Computed values

According to r²SCAN+rVV10, the etch step (*O)SiF3 + HF(g) + H2O(g) → *OH + H2O(g) + SiF4(g) (HF breaking the last Si-O back bond, with H2O as the proton's relay; once the site has reacted with 1 HF) on F-covered SiO2(0001) (α-quartz, 9.7 F/nm²) (1.44 nm² cell) (remark: the saddle covers only a later part of the step; so low a frequency is only rough) has a lower bound on the transition state's imaginary frequency of 154 cm-1.

According to r²SCAN+rVV10, the reaction C6H11* + H2 → C6H12 + H* at a full inhibitor layer of 3-hexyne (bound by hexyne + H* → C6H11*; 2.5 per nm²) on a-HfO2 with an OH site density of 6.7 sites/nm² (1.19 nm² cell) (remark: one patch of a glass that a learned potential made) has a lower bound on the transition state's imaginary frequency of 854 cm-1.

According to r²SCAN+rVV10, the etch step (*Si)2(*SiH)SnF + HF(g) + H2O(g) → (*Si)2SnF2 + *SiH2 + H2O(g) (HF breaking the Sn-Si dimer bond, with H2O as the proton's relay; Sn in place of the reacting Si atom) on hydrogen-passivated Si(100)-2×1 surface with one hydrogen atom on each dimer atom (1.18 nm² cell) has a lower bound on the transition state's imaginary frequency of 294 cm-1.

According to r²SCAN+rVV10, the etch step (*N)2(*NH)SiF + CHF3(g) → (*N)2SiF2···*NH(CHF2) (CHF3 adding across the Si-N back bond (to *NH)) on β-Si3N4(0001) slab covered with 6.0 F/nm² and 6.0 NH/nm² (1.50 nm² cell) (remark: so low a frequency is only rough) has a lower bound on the transition state's imaginary frequency of 135 cm-1.

At the r²SCAN+rVV10 level, the etch step (*Ge)3GeF + HF(g) + HF(g) → (*Ge)2GeF2 + *GeH + HF(g) (HF breaking the Ge-Ge back bond, with a second HF as the proton's relay) on Ge(111) with a monolayer of H (one on each outermost Ge atom) (1.25 nm² cell) shows a lower bound on the transition state's imaginary frequency of 614 cm-1.